DFT results

Task: estimate the GGA-PBEsol result for a (100) film of AuIn3 (about 10 Å thick, with Ag for the outermost In).
Answer: mean nearest-neighbour distance 2.737 Å and thickness excluding van der Waals radii 8.890 Å

Q: What does HSE06 give for the (010) face of CsRb4F5 (C2/m) (6.0-Å-thick slab)?
A: The mean nearest-neighbour distance is 2.786 Å, the slab thickness d between the centres of the outermost atoms is 4.199 Å and the smallest interatomic separation is 2.761 Å.